Computed values

Fe$_{6}$Co (No. 139), (110) surface plane, 7.9 Å thick | r²SCAN | vacuum work function: 4.9 eV
Sr$_{4}$Cu$_{2}$Al$_{3}$ (No. 12), (010) surface plane, 8.0 Å thick | HSE | vacuum work function: 2.5 eV
SrNiCuSi (No. 187), (11$\bar{2}$0) surface plane, 8.1 Å thick | GGA-PBEsol | vacuum work function: 3.5 eV
GeSbTe$_{3}$, atomically thin sheet | r²SCAN | vacuum work function: 5.0 eV
MgY2Ag, (110) film, about 10 Å thick | HSE | vacuum work function: 3.7 eV
MgLa2Zn (Fm-3m), (110) surface, 10.7 Å film | r2SCAN+D3(BJ)-ATM | vacuum work function: 3.0 eV
Sc$_{3}$Ru$_{2}$Cu (No. 123), (110) surface plane, 4.5 Å thick | HSE | vacuum work function: 3.8 eV
La$_{3}$PtTe$_{2}$ (No. 139), (100) surface plane, 4.5 Å thick | rev-vdW-DF2 | vacuum work function: 2.9 eV
PtAg$_{3}$Zn$_{4}$ (No. 123), (110) surface plane, 8.2 Å thick | GGA-PBEsol | vacuum work function: 4.6 eV
MgNi$_{5}$, slab model of the (010) surface, thickness of about 11 Å, with substitution of the outermost Ni by Pt | GGA-PBEsol | vacuum work function: 5.4 eV
Pt$_{2}$Ag, slab model of the (11$\bar{2}$0) surface, slab thickness ca. 12 Å, Miller indices {110} in the underlying cubic lattice, Li substitution at the outermost Ag positions | HSE | vacuum work function: 4.5 eV
Zr$_{3}$Pt$_{2}$AuAl$_{3}$ (No. 189), (10$\bar{1}$0) surface plane, 17.7 Å thick | GGA-PBEsol | vacuum work function: 3.7 eV
Ni$_{2}$As (No. 225), (111) surface plane, 15.6 Å thick | HSEsol | vacuum work function: 4.9 eV
Hf$_{2}$AsP (No. 160), (11$\bar{2}$0) surface plane, 10.9 Å thick | r2SCAN+SOC | vacuum work function: 4.0 eV
TiCrAlC (No. 187), (11$\bar{2}$0) surface plane, 7.3 Å thick | r2SCAN+rVV10 (remark: doubtful) | vacuum work function: 3.7 eV
Ti2Ru (Cmcm), (110) surface, 8.9 Å film | HSE | vacuum work function: 3.3 eV
TaCu (P4/nmm), (001) surface, 15.1 Å film | r2SCAN+SOC | vacuum work function: 5.1 eV
CaCu$_{4}$Zn$_{2}$ (No. 139), (101) surface plane, 3.9 Å thick | GGA-PBEsol | vacuum work function: 4.4 eV
WPd4 (R-3m), (10-11) surface, 4.8 Å film | r²SCAN | vacuum work function: 4.8 eV
SrPtSb (P-6m2), (11-20) surface, 6.8 Å film | GGA-PBEsol | vacuum work function: 3.8 eV
BaIrNiSi$_{2}$ (No. 119), (100) surface plane, 4.0 Å thick | r²SCAN | vacuum work function: 4.3 eV
V$_{3}$W$_{3}$N$_{4}$ (No. 99), (110) surface plane, 6.1 Å thick | MS-B86bl | vacuum work function: 3.7 eV
Ta4C2SbAs (P-6m2), (11-20) surface, 8.3 Å film | r2SCAN+SOC | vacuum work function: 4.4 eV
BaCaZn, (110) film, about 11 Å thick | GGA-PBEsol | vacuum work function: 2.6 eV
Co$_{2}$Pd$_{2}$Ni (No. 160), (11$\bar{2}$0) surface plane, 6.5 Å thick | HSE12s (remark: doubtful: the run may have ended in a false, metastable or unconverged electronic or spin state) | vacuum work function: 4.3 eV
Zr2TiSnTe8 (P2/m), sheet, 1 layer | HISS (remark: doubtful) | vacuum work function: 5.5 eV
Au$_{4}$CuGa (No. 65), (010) surface plane, 10.9 Å thick | GGA-PBEsol | vacuum work function: 5.0 eV
RhPd (No. 156), (11$\bar{2}$0) surface plane, 9.5 Å thick | rev-vdW-DF2 | vacuum work function: 5.1 eV
TaNi$_{4}$Al$_{5}$ (No. 123), (110) surface plane, 4.0 Å thick | HSE12s | vacuum work function: 4.6 eV
Au$_{5}$Ag$_{6}$Ga, slab model of the (001) surface, ~12 Å thick ({110} of the parent tetragonal lattice), outermost Ag replaced by In | WC (remark: doubtful) | vacuum work function: 4.2 eV
Co2ZnAl3 (P4/mmm), (110) surface, 4.0 Å film | r2SCAN+rVV10 | vacuum work function: 4.7 eV
Pd$_{4}$CuSn (No. 12), (010) surface plane, 17.2 Å thick | r²SCAN | vacuum work function: 4.4 eV